First-principles data

RbPbNbS4 (P2_1/m, no. 11) by r²SCAN+rVV10 shifted to the HSE06 gap → refractive index at long wavelengths 2.42, electronic permittivity 5.84, refractive index at 589 nm 2.61, birefringence at long wavelengths 0.183, birefringence at 589 nm 0.259, Abbe number 9.0
Ni6CuAl5 (Immm, no. 71) by r2SCAN → plasma frequency 5.90 eV, rms Fermi velocity 5.76 ×10⁵ m/s, resistivity times mean free path 8.48 ×10⁻¹⁶ Ω m², lowest plasma frequency 5.52 eV, highest plasma frequency 6.19 eV, resistivity times mean free path along best axis 8.02 ×10⁻¹⁶ Ω m²